Calculated properties

Task: estimate the PET-MAD result for a (001) slab of Zr4Pt13Au3 intermetallic (C2/m).
Answer: non-dissociative H2O adsorption energy for structures optimised and evaluated with a machine-learning interatomic potential -0.32 eV

Task: estimate the PET-MAD result for a (103) slab of NiPd4Pt8Al intermetallic (P4/mbm).
Answer: non-dissociative H2O adsorption energy for structures optimised and evaluated with a machine-learning interatomic potential -0.71 eV

Task: estimate the PET-MAD result for the (101) surface of anatase-type ZrO2 (I41/amd).
Answer: non-dissociative H2O adsorption energy for structures optimised and evaluated with a machine-learning interatomic potential -0.85 eV

Task: estimate the PET-MAD result for a (010) slab of barium manganese oxide (Ba2MnO3) (C2/c).
Answer: non-dissociative H2O adsorption energy for structures optimised and evaluated with a machine-learning interatomic potential -0.86 eV

Q: What does PET-MAD give for a (10-11) slab of lithium cobalt germanide (LiCo6Ge6) (P6/mmm)?
A: The non-dissociative H2O adsorption energy for structures optimised and evaluated with a machine-learning interatomic potential is -0.77 eV.

Q: What does PET-MAD give for a (100) slab of tin osmium oxide (Sn4Os3O14) (Cmmm)?
A: The non-dissociative H2O adsorption energy for structures optimised and evaluated with a machine-learning interatomic potential is -1.04 eV.

Task: estimate the PET-MAD result for a (001) slab of Au1 Br28 C15 Hf30 Sb1 Te1 (Cm).
Answer: non-dissociative H2O adsorption energy for structures optimised and evaluated with a machine-learning interatomic potential -0.65 eV

Task: estimate the PET-MAD result for a (0001) slab of manganese cobalt iridium boride (Mn2Co8Ir10B) (R-3m).
Answer: non-dissociative H2O adsorption energy for structures optimised and evaluated with a machine-learning interatomic potential -1.00 eV

Task: estimate the PET-MAD result for a (001) slab of lithium bismuthate (C2/m).
Answer: non-dissociative H2O adsorption energy for structures optimised and evaluated with a machine-learning interatomic potential -0.59 eV